compound; space group; system; functional; remark; result
Mo5Ta2; R-3m, rhombohedral; -1% biaxial strain in the (10-10) plane; PET-OMat-S (machine-learned potential); -; "energy relative to the unstrained cell 3.626 meV/atom; mean in-plane stress, positive in tension -3.577 GPa"
Co8Fe3Ir3; Cmmm, orthorhombic; +1.5% uniaxial strain along [010]; MACE-MPA-0 (machine-learned potential); -; "energy relative to the unstrained cell 1.346 meV/atom; uniaxial stress, positive in tension 2.438 GPa"
C16H24Cl2N2O4; P-1; -1% biaxial strain in the (001) plane; r2SCAN+D3(BJ); -; "energy relative to the unstrained cell 0.181 meV/atom; mean in-plane stress, positive in tension -0.324 GPa"
hexagonal CdS; -; +2% biaxial strain in the (10-10) plane; AM05; -; "energy relative to the unstrained cell 5.020 meV/atom; mean in-plane stress, positive in tension 1.630 GPa"
HfSn4Ti5; P4/m, tetragonal; +1.5% biaxial strain in the (001) plane; MACE-MPA-0 (machine-learned potential); -; "energy relative to the unstrained cell 3.475 meV/atom; mean in-plane stress, positive in tension 1.806 GPa"
BrCl5Rb2Ti; I4mm, tetragonal; +1.5% uniaxial strain along [110]; PET-OMat-S (machine-learned potential); -; "energy relative to the unstrained cell 0.208 meV/atom; uniaxial stress, positive in tension 0.145 GPa"
HgI; I4/mmm, tetragonal; -3% biaxial strain in the (001) plane; r2SCAN+D3(BJ); -; "energy relative to the unstrained cell 6.434 meV/atom; mean in-plane stress, positive in tension -1.012 GPa"
SnSi7C2Ge6; R3m; +0.8% biaxial strain in the (0001) plane; GGA-PBEsol; -; "energy relative to the unstrained cell 1.435 meV/atom; mean in-plane stress, positive in tension 1.529 GPa"
Al2CaS4; I422, tetragonal; -1.6% uniaxial strain along [100]; PET-OMAD-S (machine-learned potential); -; "energy relative to the unstrained cell 0.805 meV/atom; uniaxial stress, positive in tension -0.761 GPa"
Ni6SiV; P4/mmm, tetragonal; -1.6% uniaxial strain along [100]; MACE-MPA-0 (machine-learned potential); -; "energy relative to the unstrained cell 1.944 meV/atom; uniaxial stress, positive in tension -3.517 GPa"
Mo6Nb; R-3m, rhombohedral; +2.4% biaxial strain in the (0001) plane, other dimensions held; MACE-MPA-0 (machine-learned potential); -; "energy relative to the unstrained cell 34.94 meV/atom; mean in-plane stress, positive in tension 13.56 GPa"
V4CrMn; P4/mmm; +2.4% biaxial strain in the (100) plane, other dimensions held; r2SCAN meta-GGA; doubtful; energy relative to the unstrained cell 22.02 meV/atom
Hg4SSeTe2; I-4, tetragonal; +2.4% biaxial strain in the (100) plane; GGA-PBEsol; -; "energy relative to the unstrained cell 3.807 meV/atom; mean in-plane stress, positive in tension 0.872 GPa"
BC2Sc2W2; P1, triclinic; -0.8% biaxial strain in the (001) plane; SevenNet-l3i5 (machine-learned potential); -; "energy relative to the unstrained cell 1.803 meV/atom; mean in-plane stress, positive in tension -2.700 GPa"
C3Cr2Hf2; R3m, rhombohedral; -1% biaxial strain in the (10-10) plane; PET-OMat-S (machine-learned potential); -; "energy relative to the unstrained cell 2.339 meV/atom; mean in-plane stress, positive in tension -3.366 GPa"
Pt5Rh; P4/mmm, tetragonal; +3% biaxial strain in the (001) plane; r2SCAN meta-GGA; doubtful; energy relative to the unstrained cell 19.52 meV/atom
O6RuTi2; P312, trigonal; +0.75% biaxial strain in the (0001) plane; PET-OMat-S (machine-learned potential); -; "energy relative to the unstrained cell 1.142 meV/atom; mean in-plane stress, positive in tension 2.305 GPa"
AgHgKS2; C2/m, monoclinic; -3% biaxial strain in the (010) plane; r2SCAN meta-GGA; -; "energy relative to the unstrained cell 6.107 meV/atom; mean in-plane stress, positive in tension -1.241 GPa"
Ag2GeHgSe4; Pmn21, orthorhombic; -1% biaxial strain in the (001) plane; r2SCAN meta-GGA; -; "energy relative to the unstrained cell 1.289 meV/atom; mean in-plane stress, positive in tension -0.714 GPa"
CCoEr; P42/mmc, tetragonal; +0.8% uniaxial strain along [100]; MACE-MPA-0 (machine-learned potential); -; "energy relative to the unstrained cell 0.937 meV/atom; uniaxial stress, positive in tension 2.551 GPa"
CrFe3Te4; P-43m; -2% biaxial strain in the (001) plane; CHGNet 0.3.0 (machine-learned potential); -; "energy relative to the unstrained cell 3.728 meV/atom; mean in-plane stress, positive in tension -1.506 GPa"
Au2Cu2Ni5; Immm, orthorhombic; -1% biaxial strain in the (001) plane; PET-OMat-S (machine-learned potential); -; "energy relative to the unstrained cell 2.056 meV/atom; mean in-plane stress, positive in tension -2.615 GPa"
BaSrGeAs2; P21; +0.75% biaxial strain in the (001) plane; MACE-MPA-0 (machine-learned potential); -; "energy relative to the unstrained cell 0.781 meV/atom; mean in-plane stress, positive in tension 0.544 GPa"
BiNaO6Ti2; R3, rhombohedral; +2.4% biaxial strain in the (0001) plane; GGA-PBEsol; -; "energy relative to the unstrained cell 12.64 meV/atom; mean in-plane stress, positive in tension 7.274 GPa"